First-principles data

With r²SCAN+U, we obtain for CrSn2F11 (Iba2) a magnetic moment at the Cr site of 2.41 μB.

With r²SCAN+U, we obtain for NiCrTeO$_{6}$ (P$\bar{3}$1c) a magnetic moment at the Ni site of 1.74 μB, a magnetic moment at the Cr site of -1.76 μB and a magnetic moment at the O site of 0.05 μB.

With r²SCAN+U, we obtain for CaNpTiO6 (P-31c) a magnetic moment at the Np site of 1.05 μB and a magnetic moment at the O site of -0.05 μB.

With r²SCAN+rVV10, we obtain for Ag2MnAlSe4 (silver manganese aluminum selenide) (I-4) a magnetic moment at the Mn site of 4.04 μB and a magnetic moment at the Se site of -0.06 μB.

Calculations on LaCo$_{4}$Ge$_{2}$ (P4$_{2}$/mnm) with r2SCAN meta-GGA yield a magnetic moment at the La site of -0.09 μB and a magnetic moment at the Co site of 1.65 μB.

Calculations on VRhIrZn (F$\bar{4}$3m) with r2SCAN meta-GGA yield a magnetic moment at the V site of 0.64 μB, a magnetic moment at the Rh site of 0.31 μB and a magnetic moment at the Ir site of 0.08 μB.

With r2SCAN meta-GGA, we obtain for ScHf2Sn2 (P4/mbm) a magnetic moment at the Sc site of 0.14 μB and a magnetic moment at the Hf site of 0.11 μB.

With r²SCAN+rVV10, we obtain for Mn$_{2}$Te$_{3}$Se (Pm) a magnetic moment at the Se site of -0.14 μB.